Simulation summary

At the r2SCAN level, Tm5S7 (#12) shows an enthalpy of formation of -2.38 eV/atom.
According to r2SCAN, LaPt3Zn2 (#191) has an enthalpy of formation of -0.93 eV/atom.